DFT results

When a pair made of tin at a substitutional site and fluorine at an interstitial site in diamond-cubic germanium (at the measured lattice, charge +1, C1 but nearly Cs symmetry, atom: the defect's F, with 1 Ge and 1 Sn as neighbours) is calculated with r²SCAN, the Ge–F–Sn bond angle is 136 °.